Computed values

Within r2SCAN-D4//ωB97X-D3(BJ), the reactant complex of the gas-phase ligand exchange AlCl3 + Al(N(CH3)2)3 → Al(N(CH3)2)Cl2 + Al(N(CH3)2)2Cl (singlet) (remark: not checked against measurements) is found to have a H − H(separated reactants) at 298 K of -44.4 kJ mol⁻¹.

Within r2SCAN ΔSCF on r2SCAN+rVV10 geometries, a C atom (bonded to H, 2 C and Ru, and to Hf of the surface) of intact adsorbed RuCp2 on HfO2(-111) (monoclinic, hydroxylated, 2.3 terminal OH nm⁻² + 2.3 bridging OH nm⁻²) (coverage 0.76 per nm²) (remark: not checked against measurements) is found to have a core-level C 1s binding-energy shift (relative to C bonded to H, 2 C and Ru in gaseous RuCp2) of -0.38 eV, an initial-state part of the C 1s shift (relative to C bonded to H, 2 C and Ru in gaseous RuCp2) of 0.71 eV and a final-state (screening) part of the C 1s shift (relative to C bonded to H, 2 C and Ru in gaseous RuCp2) of -1.09 eV.

the water-solvated [MoO2(H2PO4)2(H2O)2] complex (distorted octahedral, singlet, ligand bound by 2 phosphoryl O, protonated at phosphoryl O ×4; ligand, in any protonation state: phosphate) was studied in B3LYP-D4/C-PCM with no outer waters, where its oxygen–hydrogen bond length for the most positive hydrogen equals 0.974 Å, its zero-point energy correction equals 356.7 kJ mol⁻¹ and its number of atoms coordinated to Mo equals 6.

Within HISS + transition-state theory with r2SCAN prefactors, one H substituting for O in amorphous In-Ga-Zn oxide (In:Ga:Zn = 1:4:1) (mean over sites) (remark: a learned potential made the glass; not checked against measurements) is found to have a log10 rate constant (s⁻¹) at 100 °C for M–H → M′–H transfer over the lowest barrier, q = +1 of -15.1, a log10 rate constant (s⁻¹) at 250 °C for M–H → M′–H transfer over the lowest barrier, q = +1 of -7.0 and a log10 rate constant (s⁻¹) at 400 °C for M–H → M′–H transfer over the lowest barrier, q = +1 of -2.4.

Within r2SCAN ΔSCF, an O atom (neighbours Zn at 1.88 Å (which has 4 O), Zn at 1.91 Å (4 O), In at 2.07 Å (5 O); 3.73 Å from the defect) at an O vacancy (charge 0; the missing O was bonded to 3 In; nearest metals In at 2.0 Å, Zn at 2.2 Å, In at 2.4 Å, In at 2.5 Å and In at 2.9 Å) in amorphous phase of In-Ga-Zn-O with 5:1:3 cation stoichiometry (remark: not checked against measurements; a learned potential made the glass; the structure isn't a minimum in HSE06; it may ionize in a larger cell) is found to have a core-electron binding energy shift ΔCEBE of O 1s from the O mean in the defect-free film of -1.00 eV.

The ligand transfer O* + Hacnac → O-H* + acnac* (acnac = 4-iminopent-2-en-2-olate), which hands acnac to a top Zr atom (originally bonded to 6 O) on unmodified (-111) face of monoclinic-phase ZrO2 (1.33 nm² cell) was studied in r2SCAN+rVV10 (remark: not checked against measurements), where its binding energy of the reactant on the surface before reaction (negative if bound) equals -2.09 eV, its reaction energy relative to the separated reactants equals -2.09 eV and its reaction energy (from the separated reactants to the product, in the surface's lowest form found) equals -2.37 eV.

wurtzite Al0.67Sc0.33N with 16.7% Y on the cation sublattice ((0001) film at -1% biaxial strain, one quasi-random Al24Sc16Y8N48 cell) was studied in r2SCAN+rVV10, where its mean Z* of Al normal to the c axis equals 2.68 e, its mean transverse (Born) effective charge Z*T of Al for displacement and polarization along c equals 2.70 e, its mean Z* of Sc normal to the c axis equals 3.03 e, its mean transverse (Born) effective charge Z*T of Sc for displacement and polarization along c equals 3.28 e, its mean Z* of Y normal to the c axis equals 3.23 e and its mean transverse (Born) effective charge Z*T of Y for displacement and polarization along c equals 3.38 e.

The band of the bend of CH bonded to C and Si (the higher in wavenumber of 2 such; one mode per cell) at the reacting site after the step C2H2(g) → C2H2* (at the two atoms of one dimer (bare Si and bare Si)) on otherwise H-covered 3C-SiC(001)-2×1 (1.5 nm² cell) was studied in r2SCAN+rVV10 (remark: the product may have lower forms), where its harmonic normal-mode frequency equals 1264 cm^-1 and its harmonic frequency of the deuterated isotopologue (D replacing H) equals 1045 cm^-1.

Lead incorporated on the silicon sublattice in quartz (silicon(IV) oxide) in P3_221, No. 154 (net spin 0 μB at charge 0 and 1 μB at charge -1) was studied in DFT-r2SCAN, where its generalized coordinate change ΔQ, charge states 0/-1 equals 5.46 amu^½ Å and its max. atomic displacement, 0/-1 equals 0.53 Å.

Within binary-encounter-Bethe (BEB) theory on Hartree-Fock orbitals with an ωB97M-V threshold, gaseous Fe(C4H6)(CO)2 (name: (butadiene)dicarbonyliron) (remark: not checked against measurements; Hartree-Fock's electronic state may differ from DFT's; a ground state's spin is unsure) is found to have an electron-impact total ionization cross section (TICS) at 50 eV of 14.9 Å², an electron-impact total ionization cross section (TICS) at 70 eV of 16.4 Å², an electron-impact total ionization cross section (TICS) at 100 eV of 16.6 Å², an electron-impact total ionization cross section (TICS) at 200 eV of 14.1 Å², an electron-impact total ionization cross section (TICS) at 500 eV of 8.79 Å² and an electron-impact total ionization cross section (TICS) at 1000 eV of 5.47 Å².

the gas-phase dissociation Si(OMe)2(OiPr) → Si(OMe)(OiPr) + OCH3 was studied in PBE0-D3(BJ)//ωB97X-D3(BJ) (remark: not checked against measurements), where its bond dissociation energy D_0 equals 2.77 eV.

OH⁻-induced splitting of SiF3-OSi(OH)2F (SiO2 model cluster) at its Si–O bond under aqueous conditions (3 further explicit waters, etchant at 1 mol/L, associative path) was studied in ωB97M-V/C-PCM//B3LYP-D4 (remark: this method missed its lab check; the change with temperature is unreliable), where its log10 of the pseudo-first-order Eyring rate constant per bond in s⁻¹ at 80 °C and 1 mol/L etchant equals 0.8.